DFT results

DFT (r2SCAN) run on Ta2NbCo9 [P-3m1] finished: shear modulus μ = 90 GPa, E-modulus = 242 GPa
r²SCAN+U+rVV10 run on CrO4SeSn [P1] finished: theoretical density = 5.53 g/cm3, signed distance to the hull of all other phases (positive above) = 49 meV/atom
r²SCAN+rVV10 run on SiTa3 [Pnma], NSP calculation finished: ΔHf = -0.49 eV atom⁻¹; vs observed: SiTa3 (P42/n): formation enthalpy -154 kJ/mol (298 K)
r²SCAN+rVV10 run on NbSe4V [P6_3/mmc] finished: magnetization M = 0.00 Bohr magnetons per atom
r²SCAN+rVV10 run on Li7S2Sb [Imm2] finished: bulk modulus = 34 GPa
hybrid DFT (HSE06) run on NiCoMnMo4B7N7SeS7Cl6 [P3] finished: computed energy band gap = 1.16 eV
DFT (r2SCAN) run on Mn2Pt [Immm] finished: V/N = 14.7 Å^3/atom
PET-OMat, harmonic, on a structure that the potential relaxed and DFT didn't run on TiTaF7 [C2/m] finished: lowest Γ-point optical phonon frequency from a machine-learned potential (negative if imaginary) = 74 cm^-1, ω_max(Γ) (MLIP, no LO-TO splitting) = 553 cm^-1, lowest cell-doubling zone-boundary phonon frequency (MLIP, imaginary modes shown as negative) = 31 cm^-1, most negative phonon frequency (MLIP, 0 if no imaginary modes) = 0 cm^-1, maximum phonon frequency (machine-learning potential) = 611 cm^-1, MLIP-predicted mean phonon wavenumber = 293 cm^-1
DFT (r2SCAN) run on Lu4O5 [P1] finished: ΔHf = -3.49 eV atom⁻¹
HSE06+TS (on r²SCAN+rVV10's structures) run on 2H-NbS2, scheme: MBD-FI, parts: layers finished: exfoliation energy from HSE06 with the Tkatchenko–Scheffler correction = 36.6 meV/Å²
r²SCAN+rVV10 run on Ge2S6Si [Ibam] finished: V/N = 25.3 Å^3/atom
DFT (r2SCAN) run on GeO3Zn ilmenite finished: shear modulus μ = 63 GPa, E-modulus = 171 GPa